First-principles data

HSE06 hybrid DFT gives the (101) surface of tetragonal Al2CS (I-42d) (a half-occupied layer of S termination above Al, from the bulk band edges) a VBM depth below vacuum of 6.48 eV. r2SCAN meta-GGA gives the (20-1) surface of monoclinic Bi6ZnO8(SO4)2 (C2) (Bi termination above Bi and O, from the bulk band edges) a VBM depth below vacuum of 4.55 eV. r2SCAN+U gives the (110) surface of monoclinic NaVSi2O6 (C2/c) (O termination above VO, from the bulk band edges) a VBM depth below vacuum of 5.71 eV. HSE06 hybrid DFT predicts that the (011) surface of triclinic CsKMo3O10 (P-1) (O termination above O and CsO, from the bulk band edges) has a VBM depth below vacuum of 8.01 eV. HSE06 hybrid DFT predicts that the (101) surface of Ca3As4 (Fdd2) (ending in As over As and Ca, from the bulk band edges) has a VBM depth below vacuum of 4.40 eV. r2SCAN+U predicts that the (010) surface of monoclinic Sr2VO(PO4)2 (Cc) (2 O termination above Sr and P, from the bulk band edges) has a VBM depth below vacuum of 5.66 eV. r2SCAN+rVV10 predicts that the (101) surface of ZnBeTe2 (I-42d) (ending in half a plane of Te over Zn, from the bulk band edges) has a VBM depth below vacuum of 5.89 eV. HSE06 hybrid DFT gives the (10-14) surface of rhombohedral TlTbSe2 (R-3m) (Se termination above TlTb, from the bulk band edges) (remark: 4f levels left out) a VBM depth below vacuum of 4.26 eV. r2SCAN meta-GGA gives the (10-1) surface of monoclinic AgRu(SO4)2 (C2/m) (O termination above 3 O, from the bulk band edges) a VBM depth below vacuum of 6.41 eV. r2SCAN meta-GGA gives the (10-11) surface of Ca4PdO6 (R-3c) (ending in Ca over O, from the bulk band edges) a VBM depth below vacuum of 4.74 eV. HSE06 hybrid DFT gives the (110) surface of tetragonal Pb9O4Br10 (P4/n) (a half-occupied layer of Br termination above Br and Pb, from the bulk band edges) a VBM depth below vacuum of 6.95 eV. r2SCAN meta-GGA gives the (001) surface of ZnGeAsP (I212121) (ending in half a plane of As over ZnGe, from the bulk band edges) a VBM depth below vacuum of 5.27 eV. r2SCAN meta-GGA predicts that the (001) surface of CuAu-ordered GaAlN2 (a half-occupied layer of Ga termination above N, from the bulk band edges) has a VBM depth below vacuum of 4.87 eV. r2SCAN+rVV10 gives the (001) surface of tetragonal CdZn3Se4 (P-4m2) (a half-occupied layer of Zn termination above Se, Zn, Se and Zn, from the bulk band edges) a VBM depth below vacuum of 5.70 eV. HSE06 hybrid DFT gives the (110) surface of monoclinic GdMoO4Cl (C2/m) (Cl termination above O, from the bulk band edges) a VBM depth below vacuum of 9.21 eV. HSE06 hybrid DFT predicts that the (10-10) surface of swedenborgite (NaBe4SbO7) (a half-occupied layer of O termination above NaBeSbO, from the bulk band edges) has a VBM depth below vacuum of 8.19 eV. HSE06 hybrid DFT gives the (102) surface of tetragonal PrZnSbO (P4/nmm) (ZnO termination above Sb, from the bulk band edges) (remark: 4f levels left out) a VBM depth below vacuum of 3.91 eV. HSE06 hybrid DFT gives the (11-1) surface of Ag2Ga2Te3Se (C2) (ending in AgTe over GaTe, from the bulk band edges) a VBM depth below vacuum of 5.47 eV. r2SCAN meta-GGA gives the (210) surface of cubic InAl3P4 (P-43m) (a half-occupied layer of Al termination above P, Al (out of InAl) and P, from the bulk band edges) a VBM depth below vacuum of 6.15 eV. r2SCAN+rVV10 gives the (10-13) surface of trigonal GeAsTe3 (P-31m) (Te termination above Te, a half-occupied layer of Ge, Te, As, Te and Te, from the bulk band edges) a VBM depth below vacuum of 4.77 eV. HSE06 hybrid DFT predicts that the (110) surface of cubic iridium triarsenide (IrAs3) (Im-3) (As termination above 2 As, from the bulk band edges) has a VBM depth below vacuum of 4.61 eV. r2SCAN meta-GGA gives the (100) surface of LuAG (lutetium aluminium garnet) (a half-occupied layer of LuAl termination above 2 O, from the bulk band edges) a VBM depth below vacuum of 6.91 eV. HSE06 hybrid DFT predicts that the (001) surface of orthorhombic Ba2Ge2Te5 (Pna21) (a half-occupied layer of Te termination above Te and Ge, from the bulk band edges) has a VBM depth below vacuum of 5.83 eV. HSE06 hybrid DFT gives the (001) surface of triclinic C8H18Cu3N12O6S2 (P-1) (H termination above H, H, C and N, from the bulk band edges) a VBM depth below vacuum of 6.14 eV.